Calculated properties

amorphous InGaZnO4 generated with a cooling rate of 270 K/ps, O atom (bonded to 2 Ga and 2 Zn at 1.84 to 2.24 Å), defect-free, quenched sample 3 by r2SCAN with semicore states (remark: such values missed their lab check; a learned potential made the glass) => C_Q (e²qQ/h) of ¹⁷O -2.99 MHz
non-crystalline SiO2 with 4.1 surface OH groups per square nanometer, bis(dimethylamino)dimethylsilane adsorbed, 1.45 nm² cell, gas at 10 Pa by transition-state theory on r2SCAN+rVV10 (remark: not checked against measurements; one patch of a glass that a learned potential made; the slab has a lower form) => lg θeq for molecular adsorption at 250 °C, with no reactions considered -4.2